r²SCAN predicts that Ti3GaAl2(21-32) surface (P-3m1, No. 164) has a WF of 3.88 eV.
r2SCAN+rVV10 gives the (211) surface of Cu2ZnGeTe4 (I-4) a surface energy γ of 0.55 J/m².
r²SCAN predicts that Ta3Ga (Cmcm, No. 63) has a total magnetic moment per atom of 0.00 μB per atom.
HSE predicts that Si8Te7Se (R3m, No. 160) (remark: without spin-orbit coupling) has a calculated bandgap energy of 0.10 eV.
RPBE gives Y5Si2B8(001) surface (P4/mbm, No. 127) an adsorption energy of atomic oxygen at the GGA-RPBE level of -2.75 eV.
HSE gives CaO3 (Aea2, No. 41) a calculated bandgap energy of 4.68 eV.
r²SCAN predicts that Y2Cu7(11-20) surface (R-3m, No. 166) has a surface energy γ of 1.47 J/m².
r²SCAN gives YTaC2 (R-3m, No. 166) a calculated bandgap energy of 0.00 eV.